Calculated properties

Crystal, System, Theory, Remark, Result
reaction Al(Me-amd)(CH3)2* → Al(Me-amd)(CH3)* + CH3* on Al-terminated θ-CuAl2(001), "Me-amd: N,N'-dimethylacetamidinate", harmonic transition-state theory on optB88-vdW//rev-vdW-DF2, "the same calculation in rev-vdW-DF2 missed its lab check on barriers; the barrier may be far too high, as the top wasn't joined to the reactant; no saddle, as the path falls straight to the products", lg(k_fwd/s⁻¹) at 200 °C 3.8; lg(k_fwd/s⁻¹) at 300 °C 5.2; lg(k_fwd/s⁻¹) at 400 °C 6.1; log10 of the backward rate constant in site⁻¹ s⁻¹ at 300 °C and unit coverages 3.5; base-10 logarithm of the reactive sticking coefficient at 300 °C -0.2
gaseous ZnH(SiMe3), name: hydrido(trimethylsilyl)zinc, binary-encounter-Bethe (BEB) theory on G0W0 levels//ωB97X-D3(BJ), this method missed its lab check, σ_max (total electron-impact ionization) 17.1 Å²
"Te-doped GaAlAs2 (P-4m2, 1.56% of As sites substituted, 3.4×10²⁰ cm⁻³)", "ordered alloy, periodic array of neutral dopants, at the undoped r2SCAN lattice, no spin-orbit coupling", TASK on r²SCAN geometries, not checked against measurements; the sampled k-points may miss some valleys, Fermi level relative to the conduction band minimum 0.359 eV
cation-codoped polar orthorhombic ZrO2 containing Sc (6.25% of cation sites) and W (3.12% of cation sites), "stress-free, one quasi-random Zr29Sc2WO64 cell", r²SCAN+rVV10, -, Bader charge of Sc (average) 2.13 e; Bader charge of Zr (average) 2.69 e; Bader charge of W (average) 3.14 e; Bader charge of O (average) -1.33 e
Mo_3 cluster on the bare (0001) surface of hexagonal La2O3, lowest heaped or upright form, r²SCAN+rVV10, -, shortest Mo-Mo bond length in the cluster 2.21 Å; shortest bond length to surface O 2.13 Å; cluster charge by Bader (QTAIM) partitioning 0.31 e; Hirshfeld net spin population N↑ − N↓ of the cluster 0.2 μ_B; cluster/support interaction energy with the isolated cluster kept at its adsorbed geometry (positive for attraction) 3.08 eV
"Si(111), with one Cl on each top Si atom", "Al atom (in C4H10AlO; bonded to O and C, and to Cl of the surface) of reacted AlMe2(OiPr) (split into C4H10AlClO (with Cl from the slab, with no bond to the surface) and CH3 (on Si)), coverage 0.87 per nm²", PBEsol ΔSCF on r²SCAN+rVV10 geometries, "its lab check passed, but had no case like this; its calibration, in a metal, may not carry over; other products may be lower", "EB(Al 2p3/2) (adsorbate-free surface E_vac = 0, calibrated to one experimental line) 79.51 eV"
amorphous In-Zn-O with In:Zn = 1:3, "In atom (bonded to 6 O; 3.68 Å from the defect) at interstitial H (charge -1; as a hydroxyl; nearest metals Zn at 2.5 Å, In at 2.5 Å, Zn at 2.6 Å, In at 2.7 Å and Zn at 2.7 Å)", HSE06 on r²SCAN geometries, "such values missed their lab check, which had only other elements; a learned potential made the glass; it may ionize in a larger cell; metals trap two of the electrons, and in HSE06 such forms are almost never as stable as charge +1", ¹¹⁵In NQCC (C_Q) 139 MHz
dissociative step Si2Cl6* → 2 SiCl3* on the Si-terminated NbSi2(10-12) slab precovered to 5.2 Br nm⁻², 1.53 nm² cell, optB88-vdW//rev-vdW-DF2, "the same calculation in rev-vdW-DF2 missed its lab check on clean surfaces' barriers; the surface itself rearranges; the barrier may be too low, as DFT didn't follow the whole path", activation energy from the adsorbed reactant 1.55 eV